Within r2SCAN + T-matrix and Boltzmann transport, the point defect Mg_{i} in zinc blende AlP (charge state +2, free-carrier scattering neglected, defect concentration 1 × 10²⁰ cm⁻³) (remark: this method missed its lab check on dopants that give free carriers; the defect's scattering is probably a little low) is found to have a k_L (T = 300 K, boundary scattering length 20 nm) of 10.5 W/m·K, a k_L (T = 300 K, boundary scattering length 100 nm) of 21.8 W/m·K and a k_L (T = 300 K, boundary scattering length 1000 nm) of 41.5 W/m·K.
Within HSE06 hybrid DFT, the (C_{O} + Sc_{Hf}) complex in baddeleyite-type HfO2 (charge +1, spin 1, on the O site with 3 Hf at a mean 2.08 Å, about C1 symmetry, nucleus: Hf with 6 O at 2.04 to 2.27 Å and 1 C at 2.46 Å, 2.46 Å from the atom with the most spin) (remark: the ground state is unsure; the isotropic part lacks core polarization) is found to have a smallest-magnitude principal value of the ¹⁷⁷Hf hyperfine tensor of 44.8 MHz, a principal component of A(¹⁷⁷Hf) with the second-largest magnitude of 45.4 MHz and a ¹⁷⁷Hf A-tensor eigenvalue of largest magnitude of 59.4 MHz.
An ordered monolayer of the alcohol C18H38O (R-OH → RO* + ½ H2, R = octadecyl) on pristine Ta(110) (coverage 4.35 molecules nm⁻², 1 per surface cell) was studied in BEEF-vdW on rev-vdW-DF2 geometries (remark: this kind of calculation missed its lab check; such changes were mostly too negative), where its work function shift ΔΦ on coating equals -2.34 eV.
the aqueous cleavage of the Si-Ge bond of SiH2(GeH3)-GeH3 (a cluster model of SiGe) by water (1 further explicit water, in pure water, direct path with no adduct) was studied in ωB97M-V/SMD//B3LYP-D4 (remark: this method missed its lab check; ωB97M-V's barriers for Ge and SiGe are far above those from measured etch rates), where its ΔE‡_elec(gas) contribution to ΔG‡ (25 °C) equals 150.6 kJ/mol, its solvation contribution to the Gibbs free energy of activation (implicit solvent, 25 °C) equals -44.9 kJ/mol, its ZPE correction to the activation free energy at 25 °C equals 0.9 kJ/mol, its thermal enthalpy contribution to ΔG‡ at 25 °C equals -2.1 kJ/mol and its entropy term (-TΔS) of the free energy barrier at 25 °C equals 38.0 kJ/mol.